DFT results

formula & symmetry & case & functional & calculated band gap [eV] \\
\hline
Gd3CeO4 & Amm2 & at 15 GPa & HSE06 & 0.0 \\